{"formula": "MgRuNiAl", "sg": "F-43m", "case": "(110) surface plane, d_slab = 8.4 Å", "xc": "HSE06", "remark": "doubtful", "density of states within about 0.2 eV of the Fermi level [states/eV per atom]": 0.451}
{"formula": "Y4C2Te", "sg": "P2_1/m", "case": "neutral point defect V_{Y} (14-fold site), 28-site supercell, all Δμ = 0 relative to the elemental phases", "xc": "MACE-MPA-0 (machine-learned potential)", "formation energy [eV]": 2.17}
{"formula": "BaAg2SiSe2Te2", "sg": "Fmm2", "case": "(110) surface plane, d_slab = 3.6 Å", "xc": "HSE06", "mean distance to the nearest neighbour [Å]": 2.570, "distance between the film's outermost nuclei [Å]": 2.864, "shortest distance between two atoms [Å]": 2.310}
{"formula": "VCuAl", "case": "(001) film, about 8 Å thick", "xc": "HISS", "remark": "doubtful", "work function [eV]": 4.53}
{"formula": "Al5Se8", "case": "slab model of the (001) surface, approximately 10 Å thick, with S on the outermost Se sites", "xc": "r2SCAN", "work function [eV]": 5.74}
{"formula": "SrCaAg2", "case": "(110) film, about 11 Å thick", "xc": "PBEsol", "density of states within about 0.2 eV of the Fermi level [states/eV per atom]": 0.724}
{"formula": "HfTiMoNi", "sg": "P4mm", "case": "(110) surface plane, d_slab = 9.0 Å", "xc": "vdW-DF-C09", "density of states within about 0.2 eV of the Fermi level [states/eV per atom]": 1.132}
{"formula": "Ta2Ni4AlGe5", "sg": "I4/mmm", "xc": "optB88-vdW", "remark": "doubtful: it includes the strain energy of another functional's geometry", "energy of mixing from TaNi2Al3 and TaNi2Ge3 in the P4/mmm structure [meV/atom]": -3.021}
{"formula": "Cs2Ga2As2O", "sg": "C2/m", "xc": "PBEsol", "formation energy [eV per atom]": -0.87}
{"formula": "Gd5V2O12", "sg": "C2", "xc": "TASK", "largest spin moment on one atom [μB]": 6.750}
{"formula": "Hf3Zr2MnGaSb2", "sg": "Amm2", "xc": "HISS", "density of states within about 0.4 eV of the Fermi level [states/eV per atom]": 0.341, "spin polarisation near the Fermi level [%]": -10.76, "largest spin moment on one atom [μB]": 4.570}
{"formula": "ScAlN2", "sg": "Pm", "case": "neutral point defect V_{Al} (site 1 of 4), 32-site supercell, all Δμ = 0 relative to the elemental phases", "xc": "OFR2", "remark": "doubtful: it includes the strain energy of another functional's geometry", "formation energy [eV]": 8.73}